Simulation summary

Within PBEsol, 2H-BaCoO3 (P63/mmc) (-1% biaxial strain in the (0001) plane) is found to have an ε_zz (z normal to the (0001) plane) of 0.286 %.
Within PBEsol, YSc₂Al₂N₅ (R3m, rhombohedral) (-1% equibiaxial strain in (0001)) is found to have an ε_zz (z normal to the (0001) plane) of 0.403 %.
MgNiTi₂O₆ (R3, rhombohedral) (+2% equibiaxial strain in (0001)) was studied in PBEsol, where its ε_zz (z normal to the (0001) plane) equals -1.638 %.
Within PBEsol, In₆GaTe₆Se (R3m, rhombohedral) (+2% equibiaxial strain in (0001)) is found to have an ε_zz (z normal to the (0001) plane) of -2.443 %.
Within PBE+D3(BJ), PtTe (R3̄m, rhombohedral) (-2% equibiaxial strain in (0001)) is found to have an ε_zz (z normal to the (0001) plane) of 2.696 %.
Within PBEsol, Ta2NbN3 (P-6) (-1% biaxial strain in the (0001) plane) is found to have an ε_zz (z normal to the (0001) plane) of 0.489 %.
Zn₂InGaO₅ (P6₃/mmc, hexagonal) (+4.5% equibiaxial strain in (0001)) was studied in PBE, where its ε_zz (z normal to the (0001) plane) equals -4.088 %.
Within PBEsol, grattarolaite (Fe3PO7) (R3m) (-1.5% biaxial strain in the (0001) plane) (remark: not the ground state) is found to have an ε_zz (z normal to the (0001) plane) of 1.517 %.
Na2BaMgP2O8 (P-3) (-0.75% biaxial strain in the (0001) plane) was studied in PBE, where its ε_zz (z normal to the (0001) plane) equals 0.549 %.
Within PBE+D3(BJ), beta-TiBr3 (P63/mcm) (+3.6% biaxial strain in the (0001) plane) is found to have an ε_zz (z normal to the (0001) plane) of -0.396 %.
AuCuSn₂ (R3̄, rhombohedral) (+1% equibiaxial strain in (0001)) was studied in LDA, where its ε_zz (z normal to the (0001) plane) equals -0.774 %.
Within PBE, GaAlO3 (R3c) (-3% biaxial strain in the (0001) plane) (remark: doubtful) is found to have an ε_zz (z normal to the (0001) plane) of 1.850 %.
SnSSe (P6₃mc, hexagonal) (-0.75% equibiaxial strain in (0001)) was studied in PBE+D3(BJ), where its ε_zz (z normal to the (0001) plane) equals 0.549 %.
Within PBEsol, BaSrTi₂O₆ (BST50) (R3m, rhombohedral) (+1% equibiaxial strain in (0001)) is found to have an ε_zz (z normal to the (0001) plane) of -0.427 %.
Ga4TeSe2S (R3m) (+1.5% biaxial strain in the (0001) plane) was studied in PBE+D3(BJ), where its ε_zz (z normal to the (0001) plane) equals -1.055 %.
BN (boron nitride) (P6̄m2, hexagonal) (+1.5% equibiaxial strain in (0001)) was studied in rev-vdW-DF2, where its ε_zz (z normal to the (0001) plane) equals 0.046 %.
HfZrTiN₃ (P3m1, trigonal) (+1.5% equibiaxial strain in (0001)) was studied in PBEsol, where its ε_zz (z normal to the (0001) plane) equals -1.222 %.
ZnGePAs (R3m) (+2% biaxial strain in the (0001) plane) was studied in PBE, where its ε_zz (z normal to the (0001) plane) equals -1.011 %.
SnTiS₂Se₂ (P3m1, trigonal) (-0.5% equibiaxial strain in (0001)) was studied in rVV10, where its ε_zz (z normal to the (0001) plane) equals 0.402 %.
WMo₇N₈ (P3m1, trigonal) (+1% equibiaxial strain in (0001)) was studied in r2SCAN, where its ε_zz (z normal to the (0001) plane) equals -0.613 %.
CaCu5-type YCu₅ (-1% equibiaxial strain in (0001)) was studied in r2SCAN, where its ε_zz (z normal to the (0001) plane) equals 0.870 %.
GaAl3O6 (R3) (-1.5% biaxial strain in the (0001) plane) was studied in LDA, where its ε_zz (z normal to the (0001) plane) equals 0.886 %.
Within PBEsol, TiSi₃C₄ (P3m1, trigonal) (+0.8% equibiaxial strain in (0001)) is found to have an ε_zz (z normal to the (0001) plane) of -0.303 %.
InGaAsSb (R3m) (+3.6% biaxial strain in the (0001) plane) was studied in PBE, where its ε_zz (z normal to the (0001) plane) equals -1.914 %.